First-principles data

amorphous InGaZnO4 (cooled at 270 K/ps), O atom (bonded to 2 In and 1 Ga; 3.71 Å from the defect) at interstitial H (charge -1; as a hydroxyl; nearest metals Zn at 2.5 Å, In at 2.5 Å, In at 2.7 Å, Zn at 2.7 Å and Zn at 2.8 Å) / r²SCAN (remark: not checked against measurements; a learned potential made the glass; the structure isn't a minimum in HSE06; it may ionize in a larger cell; metals trap two of the electrons, and in HSE06 such forms are almost never as stable as charge +1; includes a lasting rearrangement of the glass; without the cell's charged background, about 0.2 eV higher per unit of positive charge; with the core hole its sign may differ) / initial-state ΔBE(O 1s) vs. the O mean in the defect-free film: 0.08 eV / change in the atom's initial-state O 1s binding energy on introducing the defect: -0.03 eV